intermetallic Hf₃Fe₂Ni (I4/mmm), ordered I4/mmm structure with 56% unlike-atom pairs by PET-OMat-S (machine-learned potential) → formation enthalpy -0.4 eV/atom
lutetium bismuth molybdenum nitride LuBi₃Mo₄N₁₂ (C2) by optB88-vdW (remark: doubtful: it includes the strain energy of another functional's geometry) → formation enthalpy -0.4 eV/atom
lithium cobalt selenide LiCoSe₂ (R3̄m) by DFT (PBEsol) → formation enthalpy -0.6 eV/atom
CaBaTi2O6 (P4mm) by r²SCAN+rVV10 → formation enthalpy -3.5 eV/atom
ZrNiCuSi2 (I-4m2) by AM05 → formation enthalpy -0.8 eV/atom
intermetallic TaNi (Pnma) by r2SCAN meta-GGA → formation enthalpy -0.2 eV/atom
lithium barium tantalum oxide LiBa₄Ta₃O₁₂ (Im3̄m) by SevenNet-0 (machine-learned potential) → formation enthalpy -3.0 eV/atom
Pt2Se3 (R-3m) by DFT-LDA (remark: doubtful: it includes the strain energy of another functional's geometry) → formation enthalpy -0.2 eV/atom
intermetallic Co₄AgTi₅ (P4/mmm) by rev-vdW-DF2 (remark: doubtful: it includes the strain energy of another functional's geometry) → formation enthalpy -0.3 eV/atom
strontium tin oxide Sr₂SnO₄ (Fddd) by MACE-MPA-0 (machine-learned potential) → formation enthalpy -2.5 eV/atom
HgCu₂SiSeS₂Te (Cm) by DFT (PBEsol) → formation enthalpy -0.3 eV/atom
intermetallic Ti₂MoNi (P4/mmm) by MACE-MPA-0 (machine-learned potential) → formation enthalpy -0.3 eV/atom
YSc2Ga3N6 (Cm) by DFT-LDA (remark: doubtful: it includes the strain energy of another functional's geometry) → formation enthalpy -1.4 eV/atom
intermetallic Ti₅Ru₃ (P4/mmm) by optB88-vdW (remark: doubtful: it includes the strain energy of another functional's geometry) → formation enthalpy -0.6 eV/atom
NbZr3Se6Te2 (P3m1) by r²SCAN+rVV10 (remark: doubtful: it includes the strain energy of another functional's geometry) → formation enthalpy -1.1 eV/atom
SrPr2Sc2O7 (I4/mmm) by MACE-MPA-0 (machine-learned potential) → formation enthalpy -3.4 eV/atom